Calculated properties

Calculations on the reaction [C4H10O3P]* + Mo(cht)(CO)3 → [C4H10O3P]Mo(cht)(CO)2* + CO (Mo(cht)(CO)3 = tricarbonyl(cycloheptatriene)molybdenum) at a full inhibitor layer of butylphosphonic acid (bound by BuPO3H2 + OH* → PC4H10O3* + H2O; 3.4 per nm²), less one molecule per cell, on amorphous SiO2 with 4.1 OH per nm² (1.45 nm² cell) with optB88-vdW//r2SCAN+rVV10 (remark: not checked against measurements; one patch of a glass that a learned potential made; the slab has a lower form) yield a reaction energy before product desorption, relative to the separated reactants of 0.05 eV.
Calculations on the reaction O-H* + Mo(NMe2)4 → O-Mo(NMe2)3* + HNMe2 (Mo(NMe2)4 = tetrakis(dimethylamido)molybdenum) on β-Si<sub>3</sub>N<sub>4</sub>(0001) with mixed OH/NH termination (6.0 and 6.0 groups per nm², respectively) (surface cell area 1.50 nm²) with rev-vdW-DF2//r2SCAN+rVV10 (remark: not checked against measurements; the slab has a lower form) yield a net reaction energy with reactants and products at infinite separation of -0.85 eV.
Calculations on the reaction tmm* + O* → CH2C(CH)CH2* + OH* on Mo(111) (tmm: trimethylenemethane) with optB88-vdW//rev-vdW-DF2 (remark: not checked against measurements) yield a ΔE<sub>rxn</sub> (species adsorbed separately) of 0.68 eV.
Calculations on the reaction CH3C(CH)(CH3)NH2* → CH3C(C)(CH3)NH2* + H* on Ru(0001) with r2SCAN+rVV10//rev-vdW-DF2 (remark: not checked against measurements) yield a ΔE<sub>rxn</sub> (species adsorbed separately) of -0.64 eV.